Simulation summary

* m-zirconia, Va_Zr–Ta_Zr, charge -3, atom: Ta with 7 O at 1.84 to 2.35 Å, part of the defect: HSE06 ΔSCF on r2SCAN geometries (remark: such values missed their lab check, which had only other elements; the frozen core may make Ta's shifts 10 to 20% too large) Ta 4f BE shift referenced to the tantalum-on-zirconium defect with charge +1 -1.12 eV
* baddeleyite-type hafnium oxide, Ta_Hf–Ba_Hf, charge -1, atom: Ta with 7 O at 1.90 to 2.27 Å, part of the defect: HSE06 ΔSCF on r2SCAN geometries (remark: such values missed their lab check, which had only other elements; the frozen core may make Ta's shifts 10 to 20% too large) Ta 4f BE shift referenced to the tantalum-on-hafnium defect with charge +1 -0.74 eV
* ordered Hf0.5Zr0.5O2 in Pc, Ta_Hf–La_Hf, polar orthorhombic phase, Hf and Zr in alternate (001) planes, charge 0, atom: Ta with 7 O at 1.88 to 2.24 Å, part of the defect: HSE06 ΔSCF on r2SCAN geometries (remark: such values missed their lab check, which had only other elements; the frozen core may make Ta's shifts 10 to 20% too large) Ta 4f BE shift referenced to the tantalum-on-hafnium defect with charge +1 -0.27 eV
* amorphous HfO2 sandwiched between TaN(001) electrodes with 4.8 additional O atoms/nm², Ta atom (bonded to 4 N at 2.10 to 2.28 Å and 1 O at 2.16 Å; 2.3 Å from the defect's centre; in the electrode's outer plane) at an N vacancy (0.3 Å outside the electrode's outer plane) in a stack: LAK ΔSCF on r2SCAN geometries (remark: atoms' shifts narrowly missed their lab check; one small model of the interface; the stack has a lower, rebuilt form; includes a wider rearrangement of the stack; atoms move off their sites) Ta 4f chemical shift relative to the same atom in the absence of the defect -0.69 eV